compound	case	method	remark	result
the reaction Al(CH3)* + H* → Al* + CH4* on Al/Cu-terminated θ-CuAl2(101)	-	optB88-vdW//rev-vdW-DF2	this method puts whole depositions too far uphill	ΔE of reaction with adsorbates at infinite separation -0.07 eV
m-zirconia	complex of O-site C and Zr-site Ca (C_O–Ca_Zr), charge -1, spin 1/2, on the O site with 3 Zr at a mean 2.09 Å, about C1 symmetry, nucleus: O with 1 C at 1.44 Å and 3 Zr at 2.22 to 2.25 Å, 1.44 Å from the atom with the most spin	HSE	-	isotropic hyperfine interaction with the oxygen-17 nucleus -10.0 MHz; ¹⁷O dipolar hyperfine coupling T (A∥ = a_iso + 2T) -12.2 MHz; electric quadrupole interaction constant eQV_zz/h of O-17 -6.79 MHz; asymmetry parameter of the electric-field-gradient (EFG) tensor 0.41; net unpaired spin inside the atomic Voronoi polyhedron 0.075 electrons; atomic s spin population ρs (PAW sphere) 0.001 electrons
a-Al2O3/bixbyite In2O3(001)	In atom (bonded to 5 O at 2.08 to 2.26 Å; 2.7 Å from the defect's centre; 0.8 Å into the bixbyite In2O3 from the interface) at an O vacancy with added F (charge +1; 1.4 Å into the amorphous Al2O3 from the interface) in a stack	r2SCAN ΔSCF on HSE06 geometries	atoms' shifts narrowly missed their lab check; one small model of the interface	EB(In 3d, with defect) − EB(In 3d, same atom without defect) 0.64 eV
SiMe3(NHSiMe3) adsorbed on chlorinated monoclinic HfO2(-111), with 2.3 terminal Cl and 6.9 bridging Cl per nm²	undissociated, 0.76 molecules/nm²	HSE06-D3//r2SCAN+rVV10	not checked against measurements	E_slab+ads − E_slab − E_ads,free -0.78 eV